Simulation summary

| Formula | Space group | System | Method | Remark | Result |
|---|---|---|---|---|---|
| Ru2Al3 | I4/mmm | Zr on Al's site, the lowest of the inequivalent sites, rich limits set by the pure elements or spontaneous vacancies, ignoring other compounds | DFT (r2SCAN) | not checked against measurements | solution energy (Ru-rich, Zr from bulk Zr) -1.33 eV; solution energy (Al-rich, Zr from bulk Zr) -0.05 eV |
| In-Ga-O in the amorphous phase (In:Ga at. ratio 1:5) | - | O atom (bonded to 3 Ga; 3.62 Å from the defect) at an O vacancy holding two H (charge +2; as one H on metal and a hydroxyl; the missing O was bonded to 1 In and 2 Ga; nearest metals Ga at 1.8 Å, Ga at 1.9 Å, In at 2.5 Å, Ga at 3.2 Å and Ga at 3.6 Å) | HSE06 on r2SCAN geometries | such values missed their lab check; a learned potential made the glass | quadrupole coupling C_Q of ¹⁷O 6.31 MHz |
| α-cristobalite SiO2(101) with 4.9 single silanols per nm² | - | reaction O-GaEt2* + O3 → O-GaEt(OOOEt)* (oxidant's insertion; following O-H* + GaEt3 → O-GaEt2* + C2H6; the grafted Ga is bonded to one O and one OH of the surface), 1.63 nm² cell | ωB97M-V//r2SCAN+rVV10 | not checked against measurements | reaction energy (from the separated reactants to the product) -3.41 eV; reaction energy (from the separated reactants to the product, at the best site found) -3.60 eV |
| OH-terminated amorphous InGaZnO4 (6.9 OH nm⁻²) | - | surface O atom (bonded to H and In, and to Ga of the adsorbate; donating an H bond to O; 0.3 Å above the adsorbate-free surface's top heavy atom) beside the adsorbed product of the step O-GaEt2* + H2O → O-GaEt(OH)* + C2H6 (earlier: GaEt3 binds at O-H and loses Et as C2H6), at a coverage of 0.86/nm² | PBEsol ΔSCF on r2SCAN+rVV10 geometries | its lab check passed, but had no case like this; one small patch, and a learned potential made the glass; the surface is metastable, as it has a lower form; the product may have lower forms | core-level O 1s binding energy (from the vacuum level of the adsorbate-free surface, calibrated to one measured line) 536.14 eV; core-level O 1s binding-energy shift (relative to the substrate's own line) 1.49 eV |
| tetragonal rutile SnO2 | - | Y dopant on a Sn site, charge 0, spin 1/2, about Cs symmetry, nucleus: Y with 6 O at 2.13 to 2.38 Å, part of the defect, 2.38 Å from the atom with the most spin | PBEsol on HSE06 geometries | - | net spin on the atom (in its Voronoi cell) -0.005 electrons |
| wurtzite AlN | P6_3mc | complex formed by an Y dopant on an Al site and a Zr dopant on an Al site, charge -1, spin 1, about Cs symmetry, nucleus: Al with 4 N at 1.80 to 1.92 Å, 3.23 Å from the atom with the most spin, mean of 2 alike | DD-PBE0 on HSE06 geometries | sensitive to the k-mesh | quadrupole coupling eQVzz/h of ²⁷Al -4.74 MHz; net spin on the atom (in its Voronoi cell) 0.012 electrons |
| the reaction ZrF4(g) + 2 Si2Cl6(g) + 6 H2(g) → ZrSi2(s) + 2 SiF2(g) + 12 HCl(g) | - | - | RPBE//rev-vdW-DF2 | this method missed its lab check, putting depositions too far uphill | electronic reaction energy 10.82 eV; reaction free energy with each gas at 1 bar (200 °C) 7.01 eV; reaction free energy with each gas at 1 bar (300 °C) 6.24 eV; reaction free energy with each gas at 1 bar (400 °C) 5.48 eV |
| abstraction reaction O + Cu(Me-amd) → OH + Cu(CH3NC(CH3)NCH2) (gas phase) | - | Me-amd: N,N'-dimethylacetamidinate | ωB97X-D3(BJ) | - | reaction entropy at 298 K and 1 bar 12.8 J/(mol K); zero-point contribution to the reaction enthalpy -9.6 kJ/mol |
| reaction Ru(PhEt)(chd)* → Ru(cyclo[C(CH2CH2)CHCHCHCHCH])(chd)* + H* on Ru(10-15) | - | PhEt: ethylbenzene, chd: 1,3-cyclohexadiene | harmonic transition-state theory on r2SCAN+rVV10//rev-vdW-DF2 | the same calculation in rev-vdW-DF2 missed its lab check on barriers; a bond is so stretched that an adsorbate may be little more than its pieces; an adsorbate's ring lies on the surface, and has nearly left its metal | log10 of the forward rate constant in s⁻¹ (200 °C) 8.2; log10 of the forward rate constant in s⁻¹ (300 °C) 8.9; log10 of the forward rate constant in s⁻¹ (400 °C) 9.4 |
| fluorinated (111) surface of cubic bixbyite Y2O3, 3.1 F atoms/nm² | - | reaction Y(OCH3)2* + F* + Si(CH3)3(OCH3)(g) → Y(OCH3)3* + SiF(CH3)3(g) at a top Y atom (originally bonded to 3 O and 3 F), A = 1.94 nm² per surface cell | HSE06-D3(BJ)//r2SCAN+rVV10 | not checked against measurements | reaction energy of the ligand's uptake -0.02 eV |
| a single Ni adatom at a close-packed step of Al(100) | - | - | r2SCAN+rVV10 | this method missed its lab check on metal adatoms; one such structure, met by chance | adsorption energy from the free atom, once it has entered or rearranged the surface -5.406 eV |
| HI adsorbed on Mo(110) precovered with 2.3 acac per nm² | - | 1.75 nm² cell, acac: acetylacetonate | rev-vdW-DF2 | this method missed its lab check on clean surfaces; an adsorbed state may be short-lived; the layer has a lower arrangement that the search missed; the clean surface's cell may differ in width | change in adsorption energy from the clean surface (positive if weaker) 0.43 eV |
| HfO2/SiO2 on Si(110) | - | interstitial H (charge +1; 1.2 Å into the amorphous HfO2 from the SiO2/HfO2 interface nearest the channel's lower face; nearest its centre are H at 0.0 Å, O at 1.0 Å and O at 2.4 Å) in a stack | PBEsol on HSE06 geometries | atoms' shifts narrowly missed their lab check; one small model of the interface | initial-state O 1s binding-energy shift caused by the defect (one atom 3.3 Å from the defect's centre) 0.32 eV; initial-state O 1s binding-energy shift caused by the defect (one atom 3.6 Å from the defect's centre) 0.57 eV; initial-state Si 2p binding-energy shift caused by the defect (one atom 3.7 Å from the defect's centre) 0.21 eV; initial-state O 1s binding-energy shift caused by the defect (one atom 3.9 Å from the defect's centre) 0.23 eV |
| beta-Si3N4 | - | V_N, charge state +1, 6h nitrogen position | r2SCAN + T-matrix | not checked against measurements; the defect's scattering is probably a little low; a charged defect's resonance can depend on the cell's size; this method makes the pure crystal's conductivity far too high; a lower structure may have been missed; this charge state may not be the stable one | lowest resonant phonon-scattering frequency (sharp or broad, from the scattering phase shifts) 4.4 THz |
| InAl3As4 | P-43m | B on As's site, an ordered alloy, with the pure elements as reservoirs | rev-vdW-DF2 with HSE06 band edges | not checked against measurements | formation energy with Fermi level in mid gap 2.45 eV; most stable charge with Fermi level in mid gap -2 e |
| Sb2Te3 | - | Te PKA, tetradymite, 140-atom cell, T = 0 K, lattice relaxed with r2SCAN+rVV10, knock-on atom with 3 Sb neighbours, direction about 3° from pointing straight at one of them, 3° from pointing straight at a bonded neighbour, 53° to the c axis, 0.2 Å miss distance from the Sb atom 3.0 Å ahead | r2SCAN molecular dynamics | not checked against measurements; may depend on the cell's size, as an interstitial ended nearer an image of its vacancy; a replacement chain ran right across the periodic cell, so a large crystal's damage may differ | threshold displacement energy (for any lasting damage) 34.2 eV; threshold displacement energy (for a Frenkel pair, not necessarily of the struck atom) 34.2 eV |
| bond-breaking step that turns adsorbed CO2 into adsorbed CO plus oxygen adatom on Si/Ti-terminated Ti5Si3(0001) | - | - | r2SCAN+rVV10//rev-vdW-DF2 | not checked against measurements; run without spin, with rev-vdW-DF2's change with spin added; the program warned about an electronic state; an adsorbed atom has sunk below the surface | reaction energy (each species adsorbed separately) -3.12 eV |
| Ga-Zn-O in the amorphous phase (Ga:Zn at. ratio 1:5) | - | H atom (neighbours Ga at 1.62 Å (which has 3 O), Zn at 1.81 Å (3 O); nearest O at 2.71 and 2.75 Å) at an O vacancy holding two H (charge 0; as two H on metals; the missing O was bonded to 2 Ga and 1 Zn; nearest metals Ga at 1.8 Å, Zn at 2.0 Å, Ga at 2.8 Å, Zn at 3.2 Å and Zn at 3.3 Å) | HSE06 on r2SCAN geometries | such values missed their lab check, which had only other elements; a learned potential made the glass; includes a lasting rearrangement of the glass | quadrupole coupling C_Q of ²H 0.065 MHz; field-gradient asymmetry η 0.39 |
| zircon-type ZrSiO4 | - | complex formed by a F dopant on an O site and a missing O atom, charge 0, spin 1/2, about Cs symmetry, nucleus: Zr with 6 O at 2.11 to 2.27 Å and 1 F at 2.28 Å, 3.07 Å from the atom with the most spin | r2SCAN on HSE06 geometries | hardly checked against measurements for such a metal; this charge is never the stable one; the orbital term is left out, and may be large; the isotropic part lacks core polarization; in a test radical the isotropic part was over 25% off the all-electron value | axial ⁹¹Zr hyperfine coupling b (A∥ = a + 2b) -11.0 MHz |
| amorphous Si2N2O with 1.7 NH2, 3.4 OH and 3.4 NH per nm² | - | etch step (*NH)2(*O)Si(OH) + HCl(g) → (*NH)2(*O)SiCl + H2O(g) (HCl replacing OH), at the Si that starts bonded to O at 1.62, O at 1.66, N at 1.70 and N at 1.73 Å, whose 1.62 Å bond breaks, 1.18 nm² cell | transition-state theory on rev-vdW-DF2//r2SCAN+rVV10 | r2SCAN+rVV10 missed its lab check on barriers; a proton is already shared or passed in the adsorbed state; its edge-sharing tetrahedra may be unusually reactive; one patch of a glass that a learned potential made; one site of one small amorphous model; the surface is metastable, as it has a lower form | log10 of the rate constant of crossing the barrier in s⁻¹ (from the adsorbed state, 25 °C) -14.2; log10 of the rate constant of crossing the barrier in s⁻¹ (from the adsorbed state, 250 °C) -2.5; log10 of the rate constant of crossing the barrier in s⁻¹ (from the adsorbed state, 600 °C) 3.8 |
| gaseous AlMe2Cl | - | name: chlorodimethylaluminium (DMAC) | G0W0@ωB97X-D3(BJ)//ωB97X-D3(BJ) | - | binding energy of occupied level 1 (counted from the highest, with levels of like energy grouped) 10.5 eV |
| clean Cu2O(111) surface | - | C atom (bonded to 2 C and N) of intact adsorbed aniline, at a coverage of 0.81/nm² | PBEsol ΔSCF on r2SCAN+rVV10 geometries | not checked against measurements; another termination may be more stable; the surface is metastable, as it has a lower form; includes a rearrangement of the slab; less sure, as electrons probably drifted into a level that the hole pulls down | core-level C 1s binding-energy shift (relative to C bonded to N and 2 C in gaseous aniline) -0.24 eV |
| bare 4H-polytype SiC(11-20) | - | C atom (in C2H3O2; bonded to 3 H and C) of reacted acetic acid (split into C2H3O2 (on C and Si) and H (on C)), at a coverage of 0.93/nm² | r2SCAN+rVV10 | other products may be lower | bond length C-H 1.09 Å; bond length C-C 1.51 Å; height above the adsorbate-free surface's top heavy atom 2.6 Å |
| h-BN | - | complex formed by an Al dopant on a B site and an Al dopant on a B site, at the measured lattice, charge +1, spin 1/2, about C2 symmetry, nucleus: B with 3 N at 1.43 to 1.45 Å, 3.7 Å from the atom with the most spin, mean of 2 alike | DD-PBE0 on HSE06 geometries | - | isotropic ¹¹B hyperfine coupling a 0.76 MHz; axial ¹¹B hyperfine coupling b (A∥ = a + 2b) 0.71 MHz; quadrupole coupling eQVzz/h of ¹¹B 3.77 MHz; net spin on the atom (in its Voronoi cell) 0.001 electrons |
| bromellite (BeO) | - | P dopant on a Be site, charge state +1 | hybrid DFT (HSE06) | from a small supercell, whose images affect the defect strongly | on-site force constant of P (softest direction) 24.1 eV/Å²; on-site force constant of P (intermediate direction) 29.3 eV/Å²; on-site force constant of P (stiffest direction) 34.8 eV/Å² |
| Ga2O3 in the amorphous phase | - | O atom (bonded to 3 Ga; 3.68 Å from the defect) at an O vacancy (charge +2; the missing O was bonded to 3 Ga; nearest metals Ga at 1.4 Å, Ga at 2.0 Å, Ga at 2.3 Å, Ga at 2.7 Å and Ga at 3.3 Å) | HSE06 on r2SCAN geometries | such values missed their lab check; a learned potential made the glass | quadrupole coupling C_Q of ¹⁷O 5.78 MHz |
| monoclinic HfO2 | P21/c | Zr on Hf's site next to interstitial Cu, charge 0, spin 1/2, about C1 symmetry, nucleus: O with 1 Cu at 1.95 Å and 3 Hf at 2.11 to 2.17 Å, 4.03 Å from the atom with the most spin | hybrid DFT (HSE06) | this charge is never the stable one | net p spin on the atom (in its PAW sphere) 0.042 electrons |
| clean InSb(110) | - | reaction GaCl3(g) → GaCl2* + Cl* (dissociative adsorption; GaCl2 goes to the Sb atom and Cl to the In atom) at two bonded surface atoms (bare In and bare Sb), 1.80 nm² cell | transition-state theory on HSE06-D3(BJ)//r2SCAN+rVV10 | r2SCAN+rVV10 missed its lab check on barriers | log10 of the rate constant of crossing the barrier in s⁻¹ (from the adsorbed state, 300 °C) 5.4; log10 of the rate constant of crossing the barrier in s⁻¹ (from the adsorbed state, 400 °C) 6.5; log10 of the rate constant of crossing the barrier in s⁻¹ (from the adsorbed state, 500 °C) 7.3 |
| amorphous phase of Ti72Si18O10 | - | melt-quench model | DFT (PBEsol) | a learned potential made the glass | shortest distance from O to the nearest O 2.35 Å; shortest distance from O to the nearest Si 2.82 Å; shortest distance from O to the nearest Ti 1.92 Å; shortest distance from Si to the nearest Si 2.45 Å; shortest distance from Si to the nearest Ti 2.43 Å; shortest distance from Ti to the nearest Ti 2.23 Å |
| lone Cr adatom on pristine Si(100) (asymmetric dimers, p(2×2) periodicity) | - | - | transition-state theory on rev-vdW-DF2 with r2SCAN+rVV10's prefactor | the same calculation in r2SCAN+rVV10 missed its lab check on barriers; the adatom is metastable, as it's lower once it enters or rearranges the surface; probably depends on the cell's size | rate per path of hopping in the easiest direction (25 °C) 23000 s⁻¹; rate per path of hopping in the easiest direction (100 °C) 990000 s⁻¹; rate per path of hopping in the easiest direction (250 °C) 7.1e+07 s⁻¹; rate per path of hopping in the easiest direction (400 °C) 7.7e+08 s⁻¹ |
| amorphous In-Ga-Zn-O (In:Ga:Zn = 2:3:1) | - | Ga atom (bonded to 4 O; 3.38 Å from the defect) at interstitial H (charge +1; as a hydroxyl; nearest metals Ga at 2.5 Å, In at 2.6 Å, Ga at 2.7 Å, In at 2.9 Å and Ga at 2.9 Å) | LAK on r2SCAN geometries | such values missed their lab check; a learned potential made the glass; the sign means little, as η is near 1 | quadrupole coupling C_Q of ⁷¹Ga 12.6 MHz |
| cleavage of the Si–N bond of the silicon nitride cluster model Si(OH)3-NHSi(NH2)3 by H3PO4 in aqueous solution | - | 3 extra explicit H2O, [etchant] = 1 M, associative pathway | LC-ωPBE-D3(BJ)/SMD//B3LYP-D4 | this method missed its lab check; ωB97M-V's Si-N barriers are far below those from measured etch rates | Gibbs energy barrier at 25 °C (largest rise from the reactants or any minimum reached first) 51.2 kJ/mol; log10 of the Eyring rate per bond in s⁻¹ (25 °C, 1 mol/L of etchant) 3.8 |